Simulation summary

ωB97M-V with measured sublimation enthalpies predicts that the reaction Ru(CH2CHCH2)2(cod)(g) + 3/2 (CH3)3CNH2(g) → Ru(s) + 37/6 CH3CHCH2(g) + 3/2 HCN(g) (cod: 1,5-cyclooctadiene) (remark: this method missed its lab check) has a ΔH_r at 298 K of 2.63 eV.

ωB97M(2) with measured sublimation enthalpies gives the reaction MoO2(acac)2(g) + 2 O2(g) → Mo(s) + 10 CO(g) + 7 H2(g) (acac: acetylacetonate) (remark: the same calculation in ωB97M-V missed its lab check) a ΔH_r at 298 K of 1.88 eV.